DFT results

| crystal | space group | system | theory | result |
|---|---|---|---|---|
| tetragonal La4IrZn3 | P4/mmm, #123 | - | rev-vdW-DF2 | N(E) within ~0.2 eV of EF 0.834 states/eV per atom |
| trigonal ordered Ba0.5Ca0.5AuAg | P-3m1, #164 | at 8 GPa | MS-B86bl | N(E) within ~0.2 eV of EF 0.311 states/eV per atom |
| cubic Ra2HgSeO6 | Fm-3m, #225 | - | LAK | N(E) within ~0.2 eV of EF 0.550 states/eV per atom |
| MgZrCo | Cmcm | at 9 GPa | vdW-DF3-opt1 | N(E) within ~0.2 eV of EF 0.677 states/eV per atom |
| Ta2HfC3 | Immm | on the lattice of Ta2TiC3 | DFT (r2SCAN) | N(E) within ~0.2 eV of EF 0.248 states/eV per atom; isotropically averaged Drude plasma energy 7.113 eV; mean ρ0 × λ over crystal directions 9.069 10⁻¹⁶ Ω m² |
| cubic Sc2IrCu | Fm-3m, #225 | - | SCAN+rVV10 | N(E) within ~0.2 eV of EF 0.536 states/eV per atom; average vF 5.293 10⁵ m/s |
| hexagonal TaNiSi | P-62m, #189 | on the lattice of ZrNiSi | r2SCAN+rVV10+SOC | N(E) within ~0.2 eV of EF 0.809 states/eV per atom |
| orthorhombic ordered Zr0.5Ti0.5C | Pmmn, #59 | - | r2SCAN+SOC | N(E) within ~0.2 eV of EF 0.132 states/eV per atom |